Computed values

orthorhombic TlAc2AgS4 [Cmcm]; r2SCAN+rVV10; computed direct gap Eg^dir: 2.19 eV; computed band gap with SOC: 1.86 eV
C16H14Cl2N2 [P-1]; r2SCAN+rVV10; hole mass along an axis tilted 5° from [01−1]: 4.5 m_e